DFT results

RPBE//rev-vdW-DF2 run on the reaction BH3* → BH2* + H* on Mo(110) precovered with 1.7 (CH3)3CN per nm², 1.75 nm² cell (remark: the clean surface's cell may differ in width) finished: energy of the transition state less that on the clean surface, both relative to the gas = -0.05 eV
RPBE//rev-vdW-DF2 run on reaction Ru(EtCp)2* → Ru(EtCp)* + (EtCp)* on Ru(0001) precovered with 1.3 (EtCp) per nm², surface cell area 1.59 nm² (remark: the clean surface's value is doubtful; DFT didn't follow the whole path) finished: energy of the transition state less that on the clean surface, both relative to the gas = 0.05 eV
rev-vdW-DF2 run on H2_ads → 2 H_ads on Rh(111) (preadsorbed acac, 2.5 nm⁻²), 1.57 nm² cell, acac: acetylacetonate (remark: this method missed its lab check on clean surfaces' barriers; the clean surface's cell may differ in width) finished: energy of the transition state less that on the clean surface, both relative to the gas = 0.15 eV